Computed values

## TiSiP [P4/nmm]
HSE06 hybrid DFT results
V/N: 14.4 Å3/atom

## ScMn₂ [Fd3̄m], constrained to the HoMn₂ lattice
PBEsol+SOC results
remark: doubtful
max. atomic spin moment ms: 0.280 μ_B

## PbGeTeO6 [P-6c2]
r2SCAN meta-GGA results
single-crystal elastic constant C13: 61.57 GPa
single-crystal elastic constant C33: 133.8 GPa
single-crystal elastic constant C44: 33.37 GPa
Hill-averaged Poisson ratio: 0.318
longitudinal sound velocity vl (polycrystalline): 5.164 km s⁻¹
speed of sound (shear waves, polycrystal): 2.668 km s⁻¹

## NbCu3 [Pm-3m]
MACE-MPA-0 (machine-learned potential) results
Hill shear modulus: 23.99 GPa
E_Hill: 67.64 GPa
single-crystal elastic constant C11: 134.7 GPa
single-crystal elastic constant C12: 119.6 GPa
single-crystal elastic constant C44: 49.39 GPa
Hill-averaged Poisson ratio: 0.409

## ScSn₂TaO₆ [Fm3̄m]
SCAN results
V/N: 13.2 Å3/atom

## TiVO₃ [R3c]
r2SCAN+rVV10 results
max. atomic spin moment ms: 2.124 μ_B

## BaAl2O4 [P6322], -1.2% biaxial strain in the (0001) plane
rigid-ion Morse (force field) results
elastic strain energy: 2.318 meV atom⁻¹
average in-plane stress (tensile positive): -2.139 GPa

## Ni7Pd2 [P-31m]
optPBE-vdW results
electronic density of states near the Fermi level (within about 0.2 eV): 1.671 states/eV per atom
spin polarisation near the Fermi level: -79.34 %
max. atomic spin moment ms: 0.683 μ_B

## C₄H₆Se₄ [P2₁/c]
r2SCAN+rVV10 results
electronic density of states near the Fermi level (within about 0.4 eV): 0.129 states/eV per atom

## La₂ZnSi [P4/mmm]
r2SCAN meta-GGA results
V/N: 25.8 Å3/atom

## Ti6TlInN2 [P4/mmm]
vdW-DF2 results
power reflection coefficient at 589 nm: 59.70 %
real refractive index (589 nm): 3.565
imaginary part of the refractive index at 589 nm: 3.814
real refractive index (193 nm): 0.873
imaginary part of the refractive index at 193 nm: 1.875

## NpCuPO [P4/nmm]
r2SCAN meta-GGA results
E_form: -1.89 eV per atom

## KCdFBrCl [Cm]
r2SCAN meta-GGA results
energy difference ΔE with respect to the Pm arrangement having 57% dissimilar-atom pairs: -1.761 meV atom⁻¹

## Nb2RuCo3Si4 [P-4m2], at 15 GPa
r2SCAN meta-GGA results
lattice constant a: 3.749 Å
cell length c: 8.813 Å
ρ: 7.722 g/cm³
mean NN distance: 2.284 Å
average distance from the Co site to the atoms in its nearest-neighbour shell: 2.401 Å

## MoP2 [Cmc21]
HSE06 hybrid DFT results
V/N: 14.4 Å3/atom

## Ni₃P₂ [P4̄m2], constrained to the Rh₃P₂ lattice
HSE06 hybrid DFT results
electronic density of states near the Fermi level (within about 0.2 eV): 0.454 states/eV per atom

## FeCo3Ni [P21/m], on the lattice of FeCo3Pt
HSE06 hybrid DFT results
electronic density of states near the Fermi level (within about 0.2 eV): 0.291 states/eV per atom
spin polarisation near the Fermi level: -27.35 %
max. atomic spin moment ms: 3.291 μ_B

## Mo₃InO₉ [P6mm]
rVV10+SOC results
total magnetic moment per atom: 0.08 μB per atom

## Ta₃W₁₃ [Amm2], +2% uniaxial deformation along [010], cell otherwise fixed
EAM (force field) results
elastic strain energy: 9.198 meV atom⁻¹
uniaxial stress (tension positive): 8.947 GPa

## RuCo₃ [P6̄m2]
DFT (PBEsol) results
E_form: 0.11 eV per atom

## Sc₅PdSi₄ [P4/mmm]
r2SCAN meta-GGA results
V/N: 17.9 Å3/atom

## CdZn₃S₃Se [Pmm2]
HSE06 hybrid DFT results
remark: doubtful: it includes the strain energy of another functional's geometry
E_form: -0.86 eV per atom

## Ta₂Ni₃PdAu₂ [Ibam], Ibam atomic arrangement with 50% mixed pairs
r2SCAN meta-GGA results
electronic density of states near the Fermi level (within about 0.4 eV): 0.707 states/eV per atom
relative energy vs. C222 ordering: -6.663 meV atom⁻¹

## CeSb₅ [C2/m]
DFT (PBEsol) results
E_form: -0.28 eV per atom